Computed values

HSE06+rVV10 on r2SCAN+rVV10 geometries run on Ni/GaS monolayer with one upper-face S monovacancy (one Ni atom, no substrate) (remark: not checked against measurements; a trap on the path costs more to leave; from below, a trap on the path costs more to leave) finished: crossing barrier from the upper face to the lower face, with the landed adatom as initial state = 1.66 eV, activation energy for passing through the sheet from below, starting from the landing site = 0.47 eV
HSE06+rVV10 on r2SCAN+rVV10 geometries run on one Pd atom on a free-standing pristine HfSe2 monolayer with the octahedral 1T structure (remark: not checked against measurements; may not be converged) finished: energy barrier for passing through the monolayer from the landing site = 2.17 eV